Simulation summary

formula  symmetry  functional  ⟨dNN⟩ (Sr site, 6-fold coordination) [Å]
SrCaV2O7  C2  HSE06  2.526
Pb₄SrTe₂Se₃  Cm  HSE06  3.197